{"formula": "Q³ α-cristobalite SiO2(101) surface (4.9 SiOH nm⁻²)", "case": "band of the bend of OH bonded to Si (mixed with the Si-O stretch of OH bonded to Si; motion of the slab's own bonds; the lower in wavenumber of 2 such; one mode per cell) at the reacting site before the step Hf-O-H* + SiMe3(NMe2) → Hf-O-SiMe3* + HNMe2 (earlier: HfCl4 binds at O-H and loses Cl as HCl, then H2O replaces the grafted group's Cl with OH, releasing HCl (three times)), 1.6 nm² cell", "xc": "r2SCAN+rVV10", "remark": "such values missed their lab check in r2SCAN+rVV10", "harmonic wavenumber [cm-1]": 985}